Simulation summary

* O-vacancy complex with 2 N in place of 2 neighboring O, near the interface between amorphous SiO2 and the amorphous InGaZnO4 beneath it, 1.3 Å into the amorphous InGaZnO4 from interface 1: HISS (remark: one site in one model; a metastable level in HSE06; the glass itself may hold the carrier; the defect moves or rebonds away from this site; a nearby site is lower; a lower state of another sort isn't counted; includes a wider rearrangement of the stack; an unsure charge correction; the same calculation in HSE06 missed its lab check) thermodynamic charge-state transition energy (+5/+4) measured from the valence band top of amorphous InGaZnO4 2.86 eV